[BEEF-vdW] Rh4ZnGe2 (P4/mmm, #123): electronic density of states near the Fermi level (within about 0.4 eV) = 0.363 states/eV per atom
[HSE12s] Y6SbP2Se3 (P-1): electronic density of states near the Fermi level (within about 0.4 eV) = 0.282 states/eV per atom